Calculated properties

Compound	Space group	Case	Method	Remark	Result
Pt_5/RuO2(110) (clean surface)	-	unreacted adsorbed state	r²SCAN+rVV10	this method missed its lab check; the slab's magnetism may be an artefact	energy of the heaped or upright form less the flat-lying form -0.81 eV
AlI3 adsorbate on Al-terminated Al3Ti(110) bearing 6.4 I atoms nm⁻²	-	surface cell area 1.4 nm²	RPBE//rev-vdW-DF2	the same calculation in rev-vdW-DF2 missed its lab check on clean surfaces; the layer rearranges into a higher form than its reference, and a lower one may exist; an adsorbed state may be short-lived; it may split as it lands; the layer has a lower arrangement that the search missed	adsorption energy (negative if bound) 2.97 eV; change in adsorption energy from the clean surface (positive if weaker) 4.33 eV
wurtzite BeO	-	In_i migration, path: the lowest for long-range travel, charge +1	GGA-PBEsol	a rival form or path lies close; not checked against measurements	lowest principal value of the saddle's elastic dipole less the ground state's orientation average (positive if it expands the crystal) -2.5 eV; middle principal value of the saddle's elastic dipole less the ground state's orientation average (positive if it expands the crystal) 2.2 eV; highest principal value of the saddle's elastic dipole less the ground state's orientation average (positive if it expands the crystal) 16.1 eV
rs-GaN with 4.17 cation% Ca and 4.17 cation% Ge	-	stress-free, Ga44Ca2Ge2N48 SQS supercell, one configuration	r²SCAN+rVV10	-	volume per cation site 19.04 Å³
GaN	-	Ca at the Ga position neighboring a Ga vacancy, μ_tot(q = -1) = 1 μB, μ_tot(q = -2) = 2 μB, q = -2 in a metastable atomic configuration	HSE	one charge is never the lowest (negative U); the pair isn't bound at some charges	transition level above valence band (-1/-2) 3.09 eV; transition level below conduction band (-1/-2) 0.12 eV
hydroxylated α-Al2O3(0001) slab carrying 15.3 bridging OH groups per square nanometre	-	reaction O-H* + Nb(OEt)5 → O-Nb(OEt)4* + EtOH (first ligand exchange), 1.37 nm² supercell	r²SCAN+rVV10	-	length of the new Nb-O bond in the product 1.86 Å
reaction Ir(Me-amd)(CO)2* → Ir(Me-amd)(CO)* + CO* on Ir(111) precovered with 6.2 CH3 per nm²	-	1.61 nm² cell, Me-amd: N,N'-dimethylacetamidinate	RPBE//rev-vdW-DF2	-	energy of the transition state relative to the gas-phase reactant 1.42 eV; energy of the transition state less that on the clean surface, both relative to the gas 2.06 eV
monoclinic ZrO2	#14	Au at the Zr position, charge 0, spin 1/2, about C1 symmetry, nucleus: O with 2 Zr at 2.08 to 2.12 Å and 1 O at 2.38 Å, with the most spin	PBEsol on HSE06 geometries	this charge is never the stable one	isotropic ¹⁷O hyperfine coupling a -24.6 MHz; axial ¹⁷O hyperfine coupling b (A∥ = a + 2b) -94.1 MHz; quadrupole coupling eQVzz/h of ¹⁷O -9.97 MHz; net spin on the atom (in its Voronoi cell) 0.632 electrons
HfZrO4	Pc	Ti on Hf's site, net spin 2 μB at charge +2 and 1 μB at charge +1	DD-r²SCAN	the same atoms are lower as another defect; the host also self-traps holes; such values missed their lab check	vertical photoionization energy (hole release from charge +2) 2.19 eV
amorphous SiO2 with 4.1 OH per nm²	-	band of the bend of OH bonded to Hf and Si (one mode per cell) at the reacting site before the step O-H* + O-HfBr3* → (O)2HfBr2* + HBr (earlier: HfBr4 binds at O-H and loses Br as HBr), 1.5 nm² cell	rev-vdW-DF2	such values missed their lab check in r2SCAN+rVV10; one small patch, and a learned potential made the glass	harmonic wavenumber 1182 cm-1
rutile SnO2	#136	Al at the Sn position neighboring In at the Sn position, minimum-energy configuration at every charge state	DD-r²SCAN	the pair may not be bound; not checked against measurements	lowest principal value of the elastic dipole (positive if it expands the crystal) (charge -2, Fermi level at the valence band top) -6.1 eV; middle principal value of the elastic dipole (positive if it expands the crystal) (charge -2, Fermi level at the valence band top) -3.8 eV; highest principal value of the elastic dipole (positive if it expands the crystal) (charge -2, Fermi level at the valence band top) -0.8 eV
amorphous InGaZnO4 with 6.9 OH per nm²	-	band of the rock of CH3 bonded to C (the 2nd highest in wavenumber of 4 such; one mode per cell) at the reacting site before the step O-AlMe(OiPr)* + H2O → O-Al(OH)(OiPr)* + CH4 (earlier: AlMe2(OiPr) monomer binds at O-H and loses Me as CH4), 1.2 nm² cell	r²SCAN+rVV10	one small patch, and a learned potential made the glass	share of the named motion in the band 76 %
amorphous mixed oxide of indium, gallium and zinc in the atomic proportions 2:3:1	-	O atom (bonded to 2 In and 1 Ga; to 3 In and 1 Ga without the defect; 2.95 Å from the defect) at interstitial H (charge +1; as a hydroxyl; nearest metals Ga at 2.4 Å, Ga at 2.5 Å, In at 2.7 Å, Ga at 2.9 Å and Ga at 3.0 Å)	r²SCAN	such values missed their lab check; a learned potential made the glass	quadrupole coupling C_Q of ¹⁷O 3.30 MHz; field-gradient asymmetry η 0.69
amorphous mixed oxide of indium, gallium and zinc in the atomic proportions 1:3:2	-	Ga atom (bonded to 4 O; 2.67 Å from the defect) at interstitial H (charge -1; as a hydroxyl; nearest metals Zn at 2.6 Å, Zn at 2.7 Å, Ga at 2.7 Å, In at 2.8 Å and Ga at 2.9 Å)	LAK on r²SCAN geometries	such values missed their lab check; a learned potential made the glass; metals trap two of the electrons, and in HSE06 such forms are almost never as stable as charge +1	quadrupole coupling C_Q of ⁷¹Ga 13.5 MHz
reaction MoH2Cp2* + H* → MoH2(Cp)* + CpH* on Mo(110)	-	-	rev-vdW-DF2	this method puts whole depositions too far uphill; an adsorbate's ring lies on the surface, and has nearly left its metal	reaction energy (each species adsorbed separately) 0.37 eV
monoclinic HfO2	P21/c	interstitial As, charge +3, no free-carrier scattering, 1e20 defects/cm³	PBEsol (partly with r²SCAN force constants) + T-matrix and Boltzmann transport	the same calculation in r2SCAN missed its lab check on dopants that give free carriers; the defect's scattering is probably a little low; the host's anharmonic force constants fit less well than usual	mean phonon-defect scattering rate (1.5 THz) 8.5 ns⁻¹; mean phonon-defect scattering rate (2 THz) 36 ns⁻¹; mean phonon-defect scattering rate (3 THz) 130 ns⁻¹; mean phonon-defect scattering rate (4 THz) 140 ns⁻¹; mean phonon-defect scattering rate (6 THz) 150 ns⁻¹; mean phonon-defect scattering rate (8 THz) 190 ns⁻¹
stibnite Sb2S3	#62	interstitial F	DD-RSH-CAM	-	distance from the F atom to its nearest neighbour, Sb (charge +1) 1.94 Å; distance from the F atom to its nearest neighbour, Sb (charge -1) 2.42 Å
Si-on-Al substitutional defect near the amorphous Al2O3/amorphous SiO2 heterointerface	-	z = 4.9 Å into a-Al2O3 (z = 0 at interface 2), bonding neighbors: 5 O	r²SCAN	one site in one model; includes a wider rearrangement of the stack; not converged with the cell's size; the same calculation in HSE06 missed its lab check	effective correlation energy U (charge 0) -0.61 eV
bare TiN(100)	-	intact adsorbed InCl3, coverage 0.86 per nm²	r²SCAN on r²SCAN+rVV10 geometries	partly dissociated, with a bond stretched by over 18%	work function with the adsorbate 4.07 eV
amorphous oxide of In and Zn in the atomic ratio 1:1	-	O atom (bonded to 4 In; 3.99 Å from the defect) at interstitial H (charge +1; as a hydroxyl; nearest metals Zn at 2.2 Å, In at 2.6 Å, In at 2.7 Å, In at 2.7 Å and In at 2.9 Å)	r²SCAN	not checked against measurements; a learned potential made the glass; without the cell's charged background, about 0.2 eV higher per unit of positive charge; with the core hole its sign may differ	initial-state O 1s binding-energy shift (relative to its element's mean in the defect-free film) -0.46 eV; initial-state O 1s binding-energy shift (relative to the same atom without the defect) -0.03 eV
the aqueous conversion of [Pb(C2H7NO)(OH)(H2O)]⁺ (seesaw, singlet, ligand bound by 1 alcohol OH and 1 amine N, protonated at coordinated alcohol O) to [Pb(C2H6NO)(H2O)2]⁺ (seesaw, singlet, ligand bound by 1 alcohol O and 1 amine N)	-	balanced by liquid water; ligand, in any protonation state: ethanolamine	ωB97M-V/SMD//B3LYP-D4 with 12 explicit outer waters and a learned potential's vibrations	not checked against measurements; unsure by about 10 kJ/mol	standard Gibbs energy change at 25 °C 20.0 kJ/mol
RhSi	#198	B20 structure, (001)[110] shear, other stresses relaxed	r²SCAN	-	strain energy (at 20.1% shear strain) 145.7 meV/atom; strain energy (at 21% shear strain) 156.5 meV/atom; strain energy (at 21.9% shear strain) 167.5 meV/atom; strain energy (at 22.8% shear strain) 178.0 meV/atom; strain energy (at 24.5% shear strain) 197.6 meV/atom
GeH4/In0.5Ga0.5As(110), clean surface	-	molecularly adsorbed at 0.69 per nm²	rev-vdW-DF2//r²SCAN+rVV10	the same calculation in r2SCAN+rVV10 missed its lab check; the alloy is an ordered stand-in	adsorption energy (negative if bound) -0.28 eV
bare β-Si3N4(0001)	-	C atom (bonded to 3 H and Al) of intact adsorbed AlMe2(OiPr), coverage 0.67 per nm²	r²SCAN on r²SCAN+rVV10 geometries	the surface is metastable, as it has a lower form; at best metastable, as a reacted form is lower	Bader charge of C (ground state) -0.78 e; Bader charge of C (with the core hole, counting its charge) -1.40 e; adsorbate's gain of Bader electrons with the core hole (which overstates the charge transfer) 0.14